Simulation summary

Crystal & Case & Theory & Result \\
\hline
gaseous WOCl2I2 & - & ωB97X-D3(BJ) & dipole moment 0.66 D \\
gaseous ZrCl3(hfac) & name: trichloro(hexafluoroacetylacetonato)zirconium & ωB97M-V without VV10//ωB97X-D3(BJ) & dipole moment 3.70 D \\
gaseous AsMe2(NHtBu) & name: (tert-butylamino)dimethylarsine & ωB97M-V without VV10//ωB97X-D3(BJ) & dipole moment 1.06 D \\
gaseous SiI(N(CH3)2)3 & - & ωB97X-D3(BJ) & dipole moment 3.03 D \\
gaseous Ti(CH3S)I3 & - & ωB97X-D3(BJ) & dipole moment 2.01 D \\
gaseous Al3(C5Me5)3H6 & from the crystal with space group Pna21, 4 formula units per primitive cell & rev-vdW-DF2 & dipole moment 1.18 D; mean Al-C bond length 2.299 Å \\
gaseous Ir(CH3CH(CH3)O)(cod) & cod: 1,5-cyclooctadiene & ωB97X-D3(BJ) & dipole moment 2.32 D \\
gaseous Hf(C5H5)2(CH6B)Cl (CH6B has SMILES [BH3-]C) & from the P21/c structure with 8 formula units per primitive unit cell, hypothetical, modelled on the Zr analogue's crystal packing & rev-vdW-DF2 & dipole moment 4.51 D; mean Hf-Cl bond length 2.439 Å; mean Hf-C bond length 2.501 Å; mean Hf-B bond length 2.535 Å \\
gaseous NiH(Me-amd) & Me-amd: N,N'-dimethylacetamidinate & ωB97X-D3(BJ) & dipole moment 3.33 D \\
gaseous TeCl(NEt2) & name: chloro(diethylamido)tellurium & ωB97M-V without VV10//ωB97X-D3(BJ) & dipole moment 2.65 D \\
gaseous WCp2F2 & - & ωB97X-D3(BJ) & dipole moment 4.96 D \\
gaseous GeCl3OH & - & ωB97X-D3(BJ) & dipole moment 1.44 D \\
gaseous S(OiPr)2 & name: diisopropoxosulfur & ωB97M-V without VV10//ωB97X-D3(BJ) & dipole moment 1.20 D \\
gaseous Ru(OH)Cl(CO)3 & - & ωB97X-D3(BJ) & dipole moment 3.77 D \\
gaseous Ti(NH2)2Br2 & - & ωB97X-D3(BJ) & dipole moment 3.71 D \\
gaseous RuH(dmbd)Br(CO)2 & dmbd: 2,3-dimethylbutadiene & ωB97X-D3(BJ) & dipole moment 6.70 D \\
gaseous Zr(OMe)4(OMe2) & name: (dimethyl ether)tetramethoxozirconium & ωB97M-V without VV10//ωB97X-D3(BJ) & dipole moment 1.72 D \\
gaseous Ir(SiCl3)(cod) & cod: 1,5-cyclooctadiene & ωB97X-D3(BJ) & dipole moment 4.26 D \\
gaseous SiF3NHN(CH3)2 & - & ωB97X-D3(BJ) & dipole moment 3.74 D \\
gaseous Mo((CH3)3CN)2(SiH3)Cl & - & ωB97X-D3(BJ) & dipole moment 4.40 D \\
gaseous Ru(CH3CH(CH3)O)Cl3 & - & ωB97X-D3(BJ) & dipole moment 5.42 D \\
gaseous Hf(OSiH2OSiH2(cyclo[C(CH3)CHCHCHCH]))(MeCp)(CH3)2 & - & ωB97X-D3(BJ) & dipole moment 1.69 D \\
gaseous MoCpCl3 & - & ωB97X-D3(BJ) & dipole moment 6.43 D \\
gaseous SiF3OH & - & ωB97X-D3(BJ) & dipole moment 2.16 D \\
gaseous GaMe2(hmds) & name: (bis(trimethylsilyl)amido)dimethylgallium & ωB97M-V without VV10//ωB97X-D3(BJ) & dipole moment 0.64 D \\
gaseous Zr(N(CH3)2)3Cl & - & ωB97X-D3(BJ) & dipole moment 3.39 D \\
gaseous Ta(SiH2ClNC(CH3)3)(N(CH3)2)3Cl & - & ωB97X-D3(BJ) & dipole moment 3.67 D \\
gaseous MoH2(O)2 & - & ωB97X-D3(BJ) & dipole moment 2.39 D \\
gaseous Bi(C15H39N4Si3) (C15H39N4Si3 has SMILES C[Si](C)(C)[N-]CCN(CC[N-][Si](C)(C)C)CC[N-][Si](C)(C)C) & from the solid, SG R$\bar{3}$, 2 formula units in the primitive cell & rev-vdW-DF2 & dipole moment 1.12 D; lowest harmonic wavenumber 19 cm-1; mean Bi-N bond length 2.214 Å \\
gaseous WF6(thf) & name: hexafluoro(tetrahydrofuran)tungsten & ωB97M-V without VV10//ωB97X-D3(BJ) & dipole moment 6.44 D \\
gaseous Os(C11H18)(cod) (C11H18 has SMILES C=C(CC(C)=C([CH2-])C)[C-](C)C) & from the P21/c structure with 4 formula units per primitive unit cell, hypothetical, modelled on the Ru analogue's crystal packing & rev-vdW-DF2 & dipole moment 2.20 D; mean Os-C bond length 2.244 Å \\
gaseous VC12H28O4, the monomer of V2(OiPr)8 & from the crystal, s.g. P$\bar{1}$, 1 f.u./primitive cell & rev-vdW-DF2 & dipole moment 0.31 D; lowest harmonic wavenumber 16 cm-1 \\